Crystal; Symmetry; System; Theory; Remark; Result; experiment
NaLiNb2Se4; P-3m1; neutral Nb interstitial, 32-atom cell, from the pure elements; SevenNet-l3i5 (machine-learned potential); -; energy of formation 2.47 eV; -
AgPd9Zn2; P4/mmm; Ag_Pd× (site 2 of 4), 48-atom supercell, referenced to the pure elements; PET-MAD-S 1.6 (machine-learned potential); -; energy of formation 0.27 eV; -
Cu2Pd8Pt; C2/m; -; PBEsol+DMFT; -; "maximum PM-phase persistent d-shell moment 0.093 μ_B; instantaneous d-shell moment (maximum over sites) 0.714 μ_B; quasiparticle mass renormalisation 1.117"; -
Cl2H12O6Sr; P321; Te_Cl, substituted fraction x = 1/4; DFT-r2SCAN; -; "net spin magnetisation per cell 1 μ_B; largest atomic spin magnetic moment 0.400 μ_B"; -
Ag12AlGaIn2; I4/mmm; -; MS-PBEl; -; "density of states within about 0.4 eV of the Fermi energy 0.293 states/eV per atom; alloy formation enthalpy from the P4/mmm parent compounds InAg6Al and InAg6Ga 0.943 meV atom⁻¹"; -
CCaGe2Mo2; P4/mmm; B_C, substituted fraction x = 1/4; DFT-HSE06; -; ΔE_sub -0.14 eV; -
24R-CSi; -; O_C (site 3 of 8), x_O = 3.12%; SCAN+rVV10; -; "net spin magnetisation per cell 0.000 μ_B; largest atomic spin magnetic moment 0.000 μ_B"; -
(1 0 0)-oriented Al2InNP2 surface; Imm2; t_film = 3.8 Å; DFT-r2SCAN; -; conduction band minimum below the vacuum level 3.30 eV; -
TiVAs; P4/nmm; (100) surface, 7.1 Å film; DFT-r2SCAN; -; density of states within about 0.2 eV of the Fermi energy 0.674 states/eV per atom; -
Ti2Au; I4/mmm; (001) surface, 16.7 Å film; vdW-DF-cx; -; specific surface energy 3.02 J/m²; -
Ge4HfIr2Ni4Ti; I4mm; -; SevenNet-0 (machine-learned potential); -; formation energy per atom -0.49 eV atom⁻¹; -
Al2C3Nb2Ti3; R3m; Zr_Nb (site 2 of 2), x_Zr = 25%; AM05; -; density of states within about 0.4 eV of the Fermi energy 0.362 states/eV per atom; -
(1 0 0)-oriented GeS2SiY4 surface; I-4m2; t_film = 8.5 Å; r²SCAN+SOC; -; E_vac − EF 3.57 eV; -
Ti5C4N; R-3m; O substituting for N, 1 in 4; SevenNet-0 (machine-learned potential); -; ΔE_sub -1.89 eV; -
Fe5Co; P-3m1; -; DFT-PBEsol; -; total magnetic moment per atom 2.25 μB/atom; -
CrV7; I4/mmm; Ni_Cr, substituted fraction x = 1/4; optPBE-vdW; doubtful: it includes the strain energy of another functional's geometry; ΔE_sub -0.60 eV; -
AsIn3Se4Zn; P1; Ar_i×, supercell of 36 atoms; DFT-PBEsol; -; "theoretical maximum gap around the Fermi energy 0.710 eV; theoretical highest occupied to lowest unoccupied eigenvalue gap 0.710 eV"; -
(1 1 0)-oriented AlRu3Ta4 surface; P4/mmm; t_film = 10.6 Å; DFT-PBEsol; -; density of states within about 0.2 eV of the Fermi energy 0.599 states/eV per atom; -
S3Sc2; Fddd; -; r²SCAN50; -; "theoretical maximum gap around the Fermi energy 4.552 eV; theoretical highest occupied to lowest unoccupied eigenvalue gap 4.552 eV"; band gap 2.78 eV
Al4NiRh2Ru; P4mm; Vac_Rh× (8-fold site), supercell of 32 atoms; DFT-PBEsol; -; density of states within about 0.4 eV of the Fermi energy 0.367 states/eV per atom; -
(1 0 0)-oriented Mo2Nb6Ta surface; C2/m; t_film = 14.6 Å; HSEsol; doubtful: it includes the strain energy of another functional's geometry; specific surface energy 3.21 J/m²; -
IrTaZn2; I-4m2; Ir_Zn× (site 2 of 2), 32-atom supercell, referenced to the pure elements; DFT-PBEsol; -; energy of formation -0.41 eV; -
O2Sr; Cmcm; Sc_Sr, substituted fraction x = 1/16; DFT-PBEsol; -; "length of lattice vector a 5.162 Å; lattice parameter b 7.819 Å; lattice parameter c 4.835 Å; average distance from the dopant site to its 8 nearest neighbors 2.291 Å; lattice volume change on a per-atom basis -4.458 %"; -
(0 1 0)-oriented CoNi2Te2 surface; Ibam; t_film = 15.5 Å; HISS; -; theoretical band gap Eg 0.00 eV; -